Computed values

formula; case; method; remark; calculated band center of the Tl p-derived in-gap state above the valence band edge [eV]; calculated minimum energy of the Tl p in-gap band above the VBM [eV]; calculated E_top − E_VBM of the Tl p level in the gap [eV]; Tl p gap-state occupancy [%]; share on Tl of the Tl p level in the gap [%]
4H-SiC (P63mc) with Tl on 6.25% of the C sites (3.0×10²¹ cm⁻³); periodic array of neutral dopants, site beside 4 Si (hexagonal), at the undoped r2SCAN lattice, site symmetry 3m, no spin-orbit coupling; HSE06 on r2SCAN geometries; "not checked against measurements; the structure may be peculiar to so small a cell; another form is close in energy, and other methods may prefer it"; 1.97; 1.87; 2.03; 100; 32